Calculated properties

Compound & System & Method & Remark & Result \\
\hline
gas-phase oxidative addition WCp2 + H2 → WH2Cp2 & - & ωB97M-V//ωB97X-D3(BJ) & this method missed its lab check on transition metals' reaction enthalpies; strong spin-orbit coupling is left out & ΔrH(298 K) -163.7 kJ/mol; reaction Gibbs free energy (T = 100 °C, p = 1 bar) -108.8 kJ/mol; reaction Gibbs free energy (T = 200 °C, p = 1 bar) -94.1 kJ/mol; reaction Gibbs free energy (T = 300 °C, p = 1 bar) -79.3 kJ/mol; reaction Gibbs free energy (T = 400 °C, p = 1 bar) -64.4 kJ/mol \\
homogeneous gas reaction in which B(CH3)3 and AlCl3 swap ligands to yield BCl(CH3)2 and Al(CH3)Cl2 & - & r2SCAN-D4//ωB97X-D3(BJ) & not checked against measurements & ΔrH(298 K) 41.5 kJ/mol \\
gas-phase reaction HfCp2Cl2 + cyclo[NHSiH2NHSiH2] → Hf(cyclo[NSiH2NHSiH2])CpCl2 + CpH & second reactant: a molecular model of a silazane ring of two Si; surface modeled: silicon nitride & PW6B95-D3(BJ)//ωB97X-D3(BJ) & not checked against measurements; a structure keeps a stray imaginary mode & ΔrH(298 K) 51.1 kJ/mol \\
gas-phase abstraction Ni(tmeda)Cl2 + CH3 → Ni(tmeda)Cl + CH3Cl & tmeda: tetramethylethylenediamine & r2SCAN-D4//ωB97X-D3(BJ) & the same calculation in ωB97M-V missed its lab check on transition metals' reaction enthalpies & ΔrH(298 K) 29.8 kJ/mol \\
gas-phase reaction Hf(CH3O)(MeCp)2(CH3) + Si(NH2)4 → Hf(CH3O)(MeCp)2(NH2) + Si(CH3)(NH2)3 & second reactant: a molecular model of an amino group; surface modeled: silicon nitride & PBE0-D3(BJ)//ωB97X-D3(BJ) & not checked against measurements & ΔrH(298 K) -18.8 kJ/mol \\
the gas-phase abstraction RhF6 + H → RhF5 + HF & - & PBE0-D3(BJ)//ωB97X-D3(BJ) & the same calculation in ωB97M-V missed its lab check on transition metals' reaction enthalpies & ΔrH(298 K) -367.1 kJ/mol \\
gas-phase reaction WBr4 → WBr3 + Br & - & rev-vdW-DF2//PBE0-D3(BJ) & not checked against measurements & ΔrH(298 K) 331.8 kJ/mol \\
gas-phase reaction ZrBr4 + HF → ZrFBr3 + HBr & - & CCSD(T)//PBE0-D3(BJ) & not checked against measurements & ΔH_rxn at 298 K -13.1 kJ/mol \\
gas-phase reaction AsBr3 + NH3 → AsBr2(NH2) + HBr & - & ωB97M(2)//PBE0-D3(BJ) & not checked against measurements & ΔH_rxn at 298 K 44.1 kJ/mol \\
homogeneous gas-phase protolytic reaction between WCl6 and CH3OH producing W(CH3O)Cl5 and HCl & - & r2SCAN-D4//ωB97X-D3(BJ) & the same calculation in ωB97M-V missed its lab check on transition metals' reaction enthalpies & ΔrH(298 K) -59.7 kJ/mol \\
gas-phase reaction Al(CH3O)Cl2 → Al(CH3O)Cl + Cl & - & ωB97M(2)//PBE0-D3(BJ) & not checked against measurements & ΔrH(298 K) 485.1 kJ/mol \\
gas-phase reaction MoH2Cp2 → MoCp2 + H2 & - & r2SCAN-D4//PBE0-D3(BJ) & not checked against measurements & ΔrH(298 K) 114.9 kJ/mol \\
gas-phase reaction MoH2(EtCp)2 → Mo(EtCp)2 + H2 & - & ωB97M(2)//PBE0-D3(BJ) & not checked against measurements & ΔrH(298 K) 135.5 kJ/mol \\
the gas-phase reaction In(NEtMe)3 + NH3 → In(NH2)(NEtMe)2 + HNEtMe & - & r2SCAN-D4//PBE0-D3(BJ) & not checked against measurements & ΔH_rxn at 298 K -0.3 kJ/mol \\
gas-phase reaction In(hfac) + H2O → In(OH) + Hhfac & hfac: hexafluoroacetylacetonato & CCSD(T)//PBE0-D3(BJ) & not checked against measurements & ΔH_rxn at 298 K 97.3 kJ/mol \\
gas-phase reaction Al(CH3CH(CH2)CH3)2F → Al(CH3CH(CH2)CH3)F + CH3CH(CH2)CH3 & - & ωB97M-V//PBE0-D3(BJ) & not checked against measurements & ΔrH(298 K) 338.2 kJ/mol \\
homogeneous gas-phase protolytic reaction between Al(C2H5)3 and N2H4 producing Al(NH2NH)(C2H5)2 and C2H6 & - & ωB97M-V//ωB97X-D3(BJ) & - & ΔrH(298 K) -113.0 kJ/mol; reaction Gibbs free energy (T = 100 °C, p = 1 bar) -105.9 kJ/mol; reaction Gibbs free energy (T = 200 °C, p = 1 bar) -104.7 kJ/mol; reaction Gibbs free energy (T = 300 °C, p = 1 bar) -103.7 kJ/mol; reaction Gibbs free energy (T = 400 °C, p = 1 bar) -102.7 kJ/mol \\
gas-phase reaction AlH2(dmap) → AlH2 + dmap & dmap: 1-dimethylamino-2-propoxide & ωB97M(2)//PBE0-D3(BJ) & not checked against measurements & ΔrH(298 K) 585.1 kJ/mol \\
gas-phase reaction SiH4 + NH3 → SiH3(NH2) + H2 & - & PBE0-D3(BJ) & - & ΔH_rxn at 298 K -25.5 kJ/mol; ΔrS(298 K, 1 bar) -2 J/(mol K) \\
gas-phase reaction AlH2Cl → AlHCl + H & - & RPBE//PBE0-D3(BJ) & not checked against measurements & ΔrH(298 K) 319.7 kJ/mol \\
the gas-phase reaction SiCl2 → SiCl + Cl & - & ωB97M(2)//PBE0-D3(BJ) & - & ΔrH(298 K) 436.3 kJ/mol \\
gas-phase reaction PH2(iBu) → PH3 + Me2C=CH2 & - & ωB97M(2)//PBE0-D3(BJ) & not checked against measurements & ΔH_rxn at 298 K 80.3 kJ/mol \\
gas-phase protolysis Ir(acac)(CO)2 + HN(CH3)2 → Ir(N(CH3)2)(CO)2 + Hacac & Hacac: acetylacetone (enol), acac: acetylacetonate & r2SCAN-D4//ωB97X-D3(BJ) & the same calculation in ωB97M-V missed its lab check on transition metals' reaction enthalpies & ΔrH(298 K) 111.7 kJ/mol \\
the gas-phase reaction ScBr3 + H2O → ScBr2(OH) + HBr & - & ωB97M-V//PBE0-D3(BJ) & not checked against measurements & ΔH_rxn at 298 K 20.5 kJ/mol; ΔG_rxn at 298 K and 1 bar 16 kJ/mol; ΔG_rxn at 500 K and 1 bar 12 kJ/mol; ΔG_rxn at 700 K and 1 bar 7 kJ/mol \\